{"formula": "LuScCCl2", "sg": "P3m1, trigonal", "xc": "r²SCAN+rVV10", "in-plane (ab) electron effective mass [m_0]": 0.39, "electron mass parallel to the c-axis [m_0]": 2.6}
{"formula": "HoTmAg2Te4", "sg": "Cmm2, orthorhombic", "xc": "r²SCAN+rVV10", "remark": "4f levels left out", "energy above the convex hull [meV/atom]": 0.0, "mass density [g/cm^3]": 7.71, "DFT+SOC formation energy [eV atom⁻¹]": -1.047}
{"formula": "Y2MgRh3", "sg": "P-3m1, trigonal", "xc": "r²SCAN", "shear elastic modulus [GPa]": 47.5, "elastic modulus (E) [GPa]": 126, "Poisson's ratio": 0.32, "mass density [g/cm^3]": 7.74, "inverse volume compressibility [GPa]": 118, "universal anisotropy": 0.01}
{"formula": "BaSrLaNbO6", "sg": "P222, orthorhombic", "xc": "r²SCAN shifted to the HSE06 gap", "refractive index at 589 nm for light polarized along a": 2.09, "RI at 589 nm (along b)": 2.09, "c-axis refractive index at 589 nm": 2.08}